dissociation of adsorbed Si<sub>2</sub>Cl<sub>6</sub> into adsorbed SiCl<sub>2</sub>SiCl<sub>3</sub> and an adsorbed Cl atom on Ni-terminated δ-Ni<sub>2</sub>Si(100) (axes b < a < c) | RPBE//rev-vdW-DF2 (remark: not checked against measurements; a pose with a barely broken bond is lower) | reaction energy (each species adsorbed separately): -1.23 eV
dissociation step *Mo(CO)5 → *Mo(CO)4 + *CO on the (321) facet of Mo | optB88-vdW//rev-vdW-DF2 (remark: this method puts whole depositions too far uphill) | reaction energy (each species adsorbed separately): -1.03 eV
BH<sub>2</sub>OC(CH<sub>3</sub>)(CHC(CH<sub>3</sub>)(O))(ads) → BHOC(CH<sub>3</sub>)(CHC(CH<sub>3</sub>)(O))(ads) + H(ads) on Ru(10-11) | rev-vdW-DF2 (remark: not checked against measurements) | reaction energy (each species adsorbed separately): -0.38 eV
reaction H<sub>2</sub>* + Br* → HBr* + H* on Al-terminated Al<sub>3</sub>Ti(110) | optB88-vdW//rev-vdW-DF2 (remark: not checked against measurements) | reaction energy (each species adsorbed separately): 1.22 eV
a-Si<sub>3</sub>N<sub>4</sub> with 4.3 NH<sub>2</sub>/nm² and 4.3 NH/nm², reaction N-H* + Ru(tmm)(CO)3 → N-Ru(CO)3(tmm·H)* (Ru(tmm)(CO)3 = tricarbonyl(trimethylenemethane)ruthenium) at a full inhibitor layer of butanal (bound by butanal → C4H8O*; 0.9 per nm²), 1.16 nm² surface unit cell | HSE06-D3(BJ)//r2SCAN+rVV10 (remark: not checked against measurements; its edge-sharing tetrahedra may be unusually reactive; one patch of a glass that a learned potential made; the slab has a lower form) | reaction energy (from the separated reactants to the adsorbed products): -0.38 eV
amorphous SiO2 with 4.1 OH per nm², reaction [C4H10O3P]* + Ru(chd)(CO)3 → [C4H10O3P]Ru(chd)(CO)2* + CO (Ru(chd)(CO)3 = tricarbonyl(1,3-cyclohexadiene)ruthenium) at a full inhibitor layer of butylphosphonic acid (bound by BuPO3H2 + OH* → PC4H10O3* + H2O; 3.4 per nm²), 1.45 nm² cell | optB88-vdW//r2SCAN+rVV10 (remark: not checked against measurements; one patch of a glass that a learned potential made; the slab has a lower form) | reaction energy (from the separated reactants to the adsorbed products): 0.41 eV | reaction energy (from the separated reactants to the separated products): 0.69 eV
amorphous HfO2 with 6.7 OH per nm², reaction O-H* + Hf(NMe2)4 → O-Hf(NMe2)3* + HNMe2 (Hf(NMe2)4 = tetrakis(dimethylamido)hafnium) at a full inhibitor layer of bis(dimethylamino)dimethylsilane (bound by SiMe2(NMe2)2 + H* → SiC4H12N* + C2H7N; 1.7 per nm²), 1.19 nm² cell | rev-vdW-DF2//r2SCAN+rVV10 (remark: not checked against measurements; includes a rearrangement of the surface; one patch of a glass that a learned potential made) | reaction energy (from the separated reactants to the adsorbed products): -0.71 eV | reaction energy (from the separated reactants to the separated products): -0.21 eV
the reaction H2O* + I* → HI* + OH* on Ir(111) | rev-vdW-DF2 (remark: not checked against measurements) | reaction energy (each species adsorbed separately): 2.02 eV